Calculated properties

Formula	Symmetry	Method	Electron mass (in the ab plane) [m_e]	Electron mass (along c) [m_e]
Ba3O2S	No. 164	r2SCAN	0.49	0.53
CaY2ZrO6	No. 146	r2SCAN	2.1	2.2